{"formula": "crystalline TaAlC₂ deposited on alumina, with 7 O/nm² at the interface", "xc": "r2SCAN meta-GGA", "remark": "a learned potential made the glass", "Φ_m of the separated electrode [eV]": 5.323}
{"formula": "V₃Ta deposited on alumina", "xc": "r2SCAN meta-GGA", "remark": "a learned potential made the glass", "Φ_m of the separated electrode [eV]": 3.860, "unrelaxed W_sep [J/m^2]": 3.288}